Within r²SCAN+rVV10, rock salt Al0.75Sc0.25N with As on 4.17% of the anion sites (σ = 0, single SQS configuration, Al36Sc12N46As2) (remark: this method missed its lab check) is found to have an energy relative to the wurtzite phase of 269.1 meV per formula unit.